Calculated properties

Compound & Method & Shear modulus μ [GPa] & Young's modulus [GPa] & measured \\
\hline
α-Zr & r²SCAN & 41 & 108 & shear modulus 36 GPa (α (hcp)), Young's modulus 96.5 GPa (297 K, crystal bar) \\